Computed values

formula  space group  case  method  upper cut-off frequency enclosing 50% of the integrated spectral thermal conductivity κ(ω) for 100 nm grains [cm⁻¹]  upper cut-off frequency enclosing 90% of the integrated spectral thermal conductivity κ(ω) for 100 nm grains [cm⁻¹]
InGaAsP  R3m  at T = 600 K  r2SCAN+rVV10  61  128
CrNbS5  P21/m  at T = 300 K  r2SCAN+rVV10  86  173
Ba4GaSbO8  Cmmm  at T = 300 K  r2SCAN  64  319
BaP8  P-1  at T = 600 K  r2SCAN  48  158
Mg2Sn2As3P  C2  at T = 600 K  r2SCAN+rVV10  48  120
Ce3AgGeS7  P63  at T = 300 K  r2SCAN  46  97
AgIn3As2S2  P-4m2  at 300 K  r2SCAN+rVV10  53  131
SrVTeO6  P312  at T = 600 K  r2SCAN  72  310
BeCN2  I-4m2  at 300 K  r2SCAN  202  361
SrCa(CO3)2  Pmc21  at T = 300 K  r2SCAN  67  223
TaVO4  P21/c  at T = 600 K  r2SCAN+U  100  290
NiMnTeS  R3m  at T = 300 K  r2SCAN+rVV10  41  92